First-principles data

CHC(O)CC(O)O* + O* → CC(O)CC(O)O* + OH* step on the (100) surface of Ir by rev-vdW-DF2 → r(C···H) of the scissile bond in the transition structure 1.39 Å, hydrogen-oxygen distance in the activated complex (bond being formed) 1.27 Å, ν_imag of the transition state (magnitude, slab frozen) 1579 cm⁻¹, transition-state net Bader charge of the adsorbate -1.62 e, ZPE(TS) − ZPE(reactant state) -0.15 eV